Simulation summary

compound  case  functional  remark  core-level Ga 2p binding-energy shift (relative to its element's mean in the defect-free film) [eV]
InGaZnO4 in the amorphous phase  Ga atom (with a share of the trapped electrons; neighbours O at 1.96, 2.04, 2.10 and 2.20 Å; nearest metal In at 2.74 Å; 3.24 Å from the defect) at interstitial H (charge -1; as a hydroxyl; nearest metals Ga at 2.5 Å, Ga at 2.7 Å, In at 2.8 Å, Ga at 3.2 Å and Zn at 3.2 Å)  LAK ΔSCF on r2SCAN geometries  not checked against measurements; a learned potential made the glass; it may ionize in a larger cell; metals trap two of the electrons, and in HSE06 such forms are almost never as stable as charge +1; includes a lasting rearrangement of the glass; without the cell's charged background, about 0.2 eV higher per unit of positive charge  -0.51